Q: What does LDA give for Tl2GeClBr3 (Immm)?
A: The photon energy at which the absorption coefficient reaches 10 μm⁻¹ is 2.226 eV, the reflectance at 589 nm is 24.62 %, the n(589 nm) is 2.920 and the imaginary part of the refractive index at 193 nm is 1.311.

Q: What does GGA-PBEsol give for Sn2BiKO6 (R3)?
A: The photon energy at which the absorption coefficient reaches 10 μm⁻¹ is 3.034 eV, the reflectance at 589 nm is 18.59 %, the n(589 nm) is 2.516, the imaginary part of the refractive index at 589 nm is 0.000, the n(193 nm) is 2.127 and the imaginary part of the refractive index at 193 nm is 1.360.

Task: estimate the r²SCAN result for CdNaF3 (R3c) (-2% strain applied along the [11-20] axis).
Answer: photon energy at which the absorption coefficient reaches 10 μm⁻¹ 5.633 eV, reflectance at 589 nm 3.436 %, n(589 nm) 1.455, imaginary part of the refractive index at 589 nm 0.000, n(193 nm) 1.617 and imaginary part of the refractive index at 193 nm 0.259

Q: What does GGA-PBEsol give for Al6NP4As (P3m1) (at 8 GPa)?
A: The photon energy at which the absorption coefficient reaches 10 μm⁻¹ is 3.321 eV, the reflectance at 589 nm is 28.61 %, the n(589 nm) is 3.295, the imaginary part of the refractive index at 589 nm is 0.131, the n(193 nm) is 1.639 and the imaginary part of the refractive index at 193 nm is 2.796.

Task: estimate the HSE result for MgZnHfO4 (Cm).
Answer: photon energy at which the absorption coefficient reaches 10 μm⁻¹ 6.292 eV, reflectance at 589 nm 8.394 %, n(589 nm) 1.816, imaginary part of the refractive index at 589 nm 0.000, n(193 nm) 2.260 and imaginary part of the refractive index at 193 nm 0.175

Q: What does r²SCAN give for coesite (SiO2) (+1% (100) biaxial strain)?
A: The photon energy at which the absorption coefficient reaches 10 μm⁻¹ is 8.342 eV, the reflectance at 589 nm is 5.071 %, the n(589 nm) is 1.581, the imaginary part of the refractive index at 589 nm is 0.000, the n(193 nm) is 1.724 and the imaginary part of the refractive index at 193 nm is 0.000.
As measured, unstrained SiO2 (coesite, C2/c) has a refractive index of 1.6 (at 589 nm).

Q: What does B3LYP give for YCsRb2F6 (Fm-3m)?
A: The photon energy at which the absorption coefficient reaches 10 μm⁻¹ is 9.252 eV, the reflectance at 589 nm is 2.770 %, the n(589 nm) is 1.399, the imaginary part of the refractive index at 589 nm is 0.000, the n(193 nm) is 1.481 and the imaginary part of the refractive index at 193 nm is 0.000.

Task: estimate the r2SCANh result for InWN3 (Pmc21) (+1% biaxial strain in the (001) plane).
Answer: photon energy at which the absorption coefficient reaches 10 μm⁻¹ 2.503 eV, reflectance at 589 nm 35.59 %, n(589 nm) 3.950, imaginary part of the refractive index at 589 nm 0.171, n(193 nm) 2.133 and imaginary part of the refractive index at 193 nm 1.718

Q: What does DD-RSH-CAM give for Pb2HfSrO6 (F-43m)?
A: The photon energy at which the absorption coefficient reaches 10 μm⁻¹ is 5.897 eV, the reflectance at 589 nm is 12.58 %, the n(589 nm) is 2.099, the imaginary part of the refractive index at 589 nm is 0.000, the n(193 nm) is 3.219 and the imaginary part of the refractive index at 193 nm is 1.200.

Task: estimate the DD-RSH-CAM result for LiSbO2 (P4/nmm).
Answer: photon energy at which the absorption coefficient reaches 10 μm⁻¹ 1.881 eV, reflectance at 589 nm 26.67 %, n(589 nm) 2.887, imaginary part of the refractive index at 589 nm 0.800, n(193 nm) 1.465 and imaginary part of the refractive index at 193 nm 1.434

Q: What does mBJ give for CdBaGeS4 (P2_1/m)?
A: The photon energy at which the absorption coefficient reaches 10 μm⁻¹ is 4.064 eV, the reflectance at 589 nm is 15.55 %, the n(589 nm) is 2.302, the imaginary part of the refractive index at 589 nm is 0.000, the n(193 nm) is 2.491 and the imaginary part of the refractive index at 193 nm is 1.655.

Task: estimate the r2SCAN+rVV10 result for β-SnS (Cmcm) (-0.8% uniaxial strain along [010]).
Answer: photon energy at which the absorption coefficient reaches 10 μm⁻¹ 1.427 eV, reflectance at 589 nm 49.51 %, n(589 nm) 5.138, imaginary part of the refractive index at 589 nm 1.740, n(193 nm) 1.258 and imaginary part of the refractive index at 193 nm 2.130
Measurements on unstrained SnS (orthorhombic) find a refractive index of 3.6 (single crystal, infrared, extrapolated to zero wavelength, excluding lattice and free-carrier parts, infrared reflection).